amorphous oxide of In and Ga in the atomic ratio 1:1, In atom (with a share of the trapped electrons; neighbours O at 2.10, 2.15, 2.19 and 2.30 Å; nearest metal In at 2.91 Å; 2.0 Å from the defect) at an O vacancy holding one H (charge -1; as H on metal; the missing O was bonded to 3 In and 1 Ga; nearest metals In at 2.0 Å, Ga at 2.1 Å, In at 2.2 Å, In at 2.4 Å and Ga at 3.2 Å)
functional: HSE06 ΔSCF on r2SCAN geometries
remark: not checked against measurements; a learned potential made the glass; it may ionize in a larger cell; metals trap two of the electrons, and in HSE06 such forms are almost never as stable as charge +1; without the cell's charged background, about 0.2 eV higher per unit of positive charge
In 3d binding energy relative to the average for indium in the defect-free film: -1.15 eV

Cl-exchanged Si(111):H (one H per top Si atom) with 7.8 H per nm² converted to Cl, surface unit cell of 1.15 nm²
functional: rev-vdW-DF2//r2SCAN+rVV10
remark: r2SCAN+rVV10 missed its lab check on level shifts
ΔE_vac vs. the unmodified surface (referenced to the potential deep in the slab): 1.04 eV

reaction C6H6* → cyclo[CCHCHCHCHCH]* + H* on Si-terminated tetragonal MoSi2(112) precovered with 16.9 Si per nm², 1.24 nm² surface supercell
functional: harmonic transition-state theory on RPBE//rev-vdW-DF2
remark: the surface itself rearranges; the layer rearranges into a lower form than its reference; the layer has a lower arrangement that the search missed; counts from the reactant's rearranged layer; the top may be too high, as its layer is in a higher form than the reactant's; the reactant is unbound in this method, so this means little
lg(k_fwd/s⁻¹) at 200 °C: -5.4
lg(k_fwd/s⁻¹) at 300 °C: -2.4
lg(k_fwd/s⁻¹) at 400 °C: -0.2

the reaction 1/2 [CoCl2]2(g) + 3 SiH3CH3(g) → CoSi2(s) + SiCl2(g) + 3 H2(g) + 3 CH4(g)
functional: RPBE//rev-vdW-DF2
remark: this method missed its lab check, putting depositions too far uphill
electronic contribution to the reaction energy: -2.71 eV
reaction free energy ΔG(T = 200 °C, p_i = 1 bar for each gas): -4.30 eV
reaction free energy ΔG(T = 300 °C, p_i = 1 bar for each gas): -4.62 eV
reaction free energy ΔG(T = 400 °C, p_i = 1 bar for each gas): -4.95 eV

the transition state in the aqueous cleavage of the Ge-H bond of GeH(GeH3)2-H (a cluster model of germanium) by HF2⁻, 6 further explicit waters, etchant at 1 mol/L, direct path with no adduct; at this point: Ge-F forms, Ge-H breaks and H transfer
functional: ωB97M-V/SMD//B3LYP-D4
Wiberg bond order between the central Ge and the leaving H: 0.32
charge of the central Ge in Knizia's intrinsic atomic orbital scheme: 0.43 e
IAO charge on the leaving H: -0.23 e
Wiberg index of the developing Ge···F bond: 0.34

pyridine adsorbed on 4H-SiC(0001), with one H on each top Si atom, undissociated, 1.02 molecules/nm²
functional: ωB97M-V//r2SCAN+rVV10
remark: not checked against measurements
binding energy to the surface (negative if bound): -0.45 eV

MFM capacitor of tetragonal (P4mm) KNbO3 (001) with its Co-terminated CoAl(001) top and bottom electrodes shorted, 17 cation layers, KO-terminated, CsCl-type CoAl strained to match the film, abrupt interfaces, single domain
functional: LDA on r2SCAN+rVV10 geometries
remark: the same calculation in HSE06 missed its lab check; sensitive to spin; carriers spilled into the film in r2SCAN+rVV10, so barriers and fields reflect a pinned band edge, not the interface
E_C − E_F at the interface that the polarisation points away from: 0.47 eV
Φ_n (P pointing toward the interface): -0.17 eV
φ_Bp at the interface where P points from the electrode into the film: 1.04 eV
depth of the valence-band maximum below the electrode Fermi level (P toward the interface): 1.69 eV

bare Ru(0001) slab, O atom (bonded to O, and to 2 Ru of the surface) of intact adsorbed O2, surface coverage 0.99 nm⁻²
functional: r2SCAN ΔSCF on r2SCAN+rVV10 geometries
remark: not checked against measurements; at best metastable, as a reacted form is lower
O 1s binding energy shift relative to O bonded to 2 H in gas-phase H2O, with the work function of the adsorbate-free surface added: -3.82 eV
initial-state component of the O 1s XPS chemical shift with respect to O coordinated by 2 H in gaseous H2O, after addition of the adsorbate-free substrate's work function: 2.64 eV
screening contribution ΔE_scr to the O 1s XPS shift from O with 2 H nearest neighbours in H2O vapour, after adding the surface's pre-adsorption work function: -6.46 eV

a 3-layer stack of InSe in AbbA BaaB AbbA stacking, sites lettered from the bottom, anions in capitals
functional: r2SCAN+rVV10
separation of the closest atomic planes of layers 1 and 2 (numbered bottom to top): 3.163 Å
separation of the closest atomic planes of layers 2 and 3 (numbered bottom to top): 3.163 Å

amorphous oxide of In and Zn in the atomic ratio 1:1, O atom (bonded to 1 In and 3 Zn; 3.31 Å from the defect) at interstitial H (charge -1; as a hydroxyl; nearest metals Zn at 2.5 Å, In at 2.6 Å, In at 2.7 Å, Zn at 2.8 Å and In at 2.8 Å)
functional: HSE06 on r2SCAN geometries
remark: such values missed their lab check; a learned potential made the glass; it may ionize in a larger cell; metals trap two of the electrons, and in HSE06 such forms are almost never as stable as charge +1; includes a lasting rearrangement of the glass; the sign means little, as η is near 1
¹⁷O quadrupole coupling C_Q (eQV_zz/h): 2.45 MHz

a-Si2N2O surface with 1.7 NH2 nm⁻², 3.4 OH nm⁻² and 3.4 NH nm⁻², reaction O-H* + Si3H8 → O-SiH(SiH3)2* + H2, cell footprint 1.18 nm², gas pressure set to 10 Pa
functional: transition-state theory on ωB97M-V//r2SCAN+rVV10
remark: r2SCAN+rVV10 missed its lab check on sticking probabilities; its edge-sharing tetrahedra may be unusually reactive; one patch of a glass that a learned potential made; the slab has a lower form
log₁₀ of the net reaction rate per surface site (s⁻¹) at 150 °C, side reactions ignored: -11.1
log₁₀ of the net reaction rate per surface site (s⁻¹) at 250 °C, side reactions ignored: -9.1
log₁₀ of the net reaction rate per surface site (s⁻¹) at 350 °C, side reactions ignored: -7.7
log₁₀ of the net reaction rate per surface site (s⁻¹) at 450 °C, side reactions ignored: -6.7

subsurface H_i in IrSi(011) (Si termination), axes b < a < c, the most weakly bound atom of an adsorbed layer of 10.2 H atoms/nm² (8 per cell), with the others left on the surface, most stable site up to 2.15 Å deep
functional: rev-vdW-DF2
H vibrational frequency (lowest of three modes, frozen lattice): 606 cm^-1
H vibrational frequency (second highest of three modes, frozen lattice): 903 cm^-1
highest of three vibrational eigenfrequencies with only the H atom free to move: 1030 cm^-1

*C2H5 → *CH3CH + *H on NiSi2(111) (Si-terminated)
functional: optB88-vdW//rev-vdW-DF2
remark: not checked against measurements
reaction energy E_rxn, non-interacting separate adsorbates: 1.03 eV

gas-phase oxidative addition Ru(cymene) + SiH2Cl2 → Ru(SiH2Cl)(cymene)Cl, cymene: p-cymene
functional: collision theory for hard spheres 5 Å across
remark: not checked against measurements; no saddle was found, and the real rate may be far lower; needs a change of spin, so may be far slower; may be far slower at low pressure
decadic logarithm of an upper limit on the high-pressure rate constant k_∞ (cm³ molecule⁻¹ s⁻¹) on the triplet potential energy surface at 100 °C: -9.6
decadic logarithm of an upper limit on the high-pressure rate constant k_∞ (cm³ molecule⁻¹ s⁻¹) on the triplet potential energy surface at 200 °C: -9.5
decadic logarithm of an upper limit on the high-pressure rate constant k_∞ (cm³ molecule⁻¹ s⁻¹) on the triplet potential energy surface at 300 °C: -9.5
decadic logarithm of an upper limit on the high-pressure rate constant k_∞ (cm³ molecule⁻¹ s⁻¹) on the triplet potential energy surface at 400 °C: -9.5

conversion of H2O2 and GeH(GeH3)(SiH3)2 to H2O and GeH(SiH3)2(OGeH3) in an aqueous medium, 1 M in pure H2O, no dissociation, no explicit solvent waters
functional: PBE0-D3(BJ)/SMD//B3LYP-D4
remark: checked against only a few measurements
change in Gibbs energy on reaction at 25 °C: -313.9 kJ/mol

4H-SiC (P63mc) doped with indium to 3.0×10²¹ cm⁻³ (6.25% of the carbon sites), ordered array of neutral impurities on hexagonal (h) sites, 4 nearest-neighbor Si, pure host's r2SCAN lattice, local symmetry 3m, spin-orbit coupling neglected
functional: HSE06 on r2SCAN geometries
remark: not checked against measurements; another form is close in energy, and other methods may prefer it
calculated mean energy of the third-lowest minority-spin impurity band in the gap (above the valence band edge): 2.98 eV
calculated bottom of the third-lowest minority-spin impurity band in the gap (above the valence band edge): 2.53 eV
calculated top of the third-lowest minority-spin impurity band in the gap (above the valence band edge): 3.66 eV
filling of the third-lowest minority-spin impurity band in the gap: 22 %
share on In of the third-lowest minority-spin impurity band in the gap: 30 %
share on In's neighbors of the third-lowest minority-spin impurity band in the gap: 27 %

aqueous [Sr(C5H7O2)(H2O)6]⁺ ion, dodecahedral, singlet, ligand bound by 2 carbonyl O; ligand, in any protonation state: acetylacetonate
functional: ωB97M-V/SMD//B3LYP-D4 with 12 explicit outer waters
sum of IAO charges on the outer-shell water molecules: 0.26 e

tetragonal O3PbTi, Na_i center, best-case growth conditions for incorporation, μ_Na = -1.66 eV with the elemental standard state as zero
functional: r2SCAN with HSE06 band edges
remark: a lower state may be missing; not checked against measurements
charge-state +1 formation energy (E_F at the VB maximum): 0.57 eV
defect formation enthalpy with the Fermi energy at midgap: 2.10 eV

gaseous Mo(CO)2(NH3), name: amminedicarbonylmolybdenum
functional: r2SCAN-D4//ωB97X-D3(BJ)
remark: not checked against measurements; a ground state's spin is unsure
ionisation energy (vertical): 6.62 eV
adiabatic ionization energy: 6.47 eV
electron affinity at the fixed neutral geometry: 0.73 eV
adiabatic electron affinity: 0.81 eV

zinc-blende AsGa (F-43m), (V_As–H_i) defect complex, charge -1, spin 1/2, about C1 symmetry, nucleus: Ga with 1 H at 1.58 Å and 3 As at 2.44 to 2.47 Å, 3.92 Å from the atom with the most spin
functional: r2SCAN on HSE06 geometries
remark: this charge is never the stable one; the isotropic part lacks core polarization; in a test radical the isotropic part was over 25% off the all-electron value
Fermi contact term for ⁶⁹Ga: 127 MHz
axial hyperfine coupling constant b of ⁶⁹Ga (with A∥ = a + 2b): 8.18 MHz

Gd-substituted polar orthorhombic ZrO2 with Gd on 12.5% of cation sites and 3.12% of the O sites vacant to compensate it, zero stress, one Zr28Gd4O62 special quasirandom structure (SQS)
functional: DFT (r2SCAN)
remark: not checked against measurements; a more distorted form of the stress-free polar phase is lower
VRH bulk modulus: 199 GPa
VRH shear modulus: 87 GPa

I2 on Si-terminated RhSi(011) (MnP prototype, axes b < a < c)
functional: RPBE//rev-vdW-DF2
remark: the same calculation in rev-vdW-DF2 missed its lab check on binding energies; some starts fell apart, so it may be short-lived
harmonic ΔG_ads at 200 °C, 10 Pa: 0.55 eV
harmonic ΔG_ads at 300 °C, 10 Pa: 0.78 eV
harmonic ΔG_ads at 400 °C, 10 Pa: 1.01 eV

the aqueous cleavage of the Hf-O bond of Hf(OH)3-OHf(OH)3 (a cluster model of HfO2) by two HF, 3 further explicit waters, etchant at 1 mol/L, its parts already together, a path on which the metal first binds the new group
functional: LC-ωPBE-D3(BJ)/SMD//B3LYP-D4
remark: this method missed its lab check; includes the metal's uptake of water; the metal may hold too few waters; forms with a further bridge, which can be much lower, were left out
Gibbs free energy of the reactant complex relative to the separated reactants at 25 °C: -96.3 kJ/mol
first transition-state free energy with respect to infinitely separated reactants (hafnium–fluorine bond formation and hydrogen transfer, 25 °C): -90.6 kJ/mol
relative Gibbs energy of intermediate 1 (bond intact, new group other than H2O on the metal center, 25 °C, separated reactants = 0): -167.3 kJ/mol
relative free energy ΔG of transition state 2 (Hf–F bond making accompanied by 2 H transfers) at 25 °C with the separated reactants taken as zero: -116.3 kJ/mol
second-intermediate free energy referenced to the free reactants (bond not yet broken, entering group other than water bonded to the metal, 25 °C): -209.0 kJ/mol
free energy at 25 °C of the third activated complex (2 hydrogen transfers) with the separated reactants taken as zero: -152.3 kJ/mol

wurtzite ZnO with Ca on 8.33% of the cation sites, (0001) film at +1% biaxial strain, one quasi-random Zn44Ca4O48 cell
functional: DFT (r2SCAN)
remark: not checked against measurements
static dielectric constant perpendicular to c at fixed strain: 8.83
κ_33 (static, fixed strain): 10.15